Simulation summary

HSE06 on r²SCAN geometries run on a-InGaO (In:Ga = 1:1), In atom (bonded to 6 O; 3.23 Å from the defect) at interstitial H (charge -1; as a hydroxyl; nearest metals Ga at 2.4 Å, Ga at 2.5 Å, Ga at 2.5 Å, Ga at 2.8 Å and In at 2.9 Å) (remark: such values missed their lab check, which had only other elements; a learned potential made the glass; it may ionize in a larger cell; metals trap two of the electrons, and in HSE06 such forms are almost never as stable as charge +1; includes a lasting rearrangement of the glass) finished: quadrupole coupling C_Q of ¹¹⁵In = 273 MHz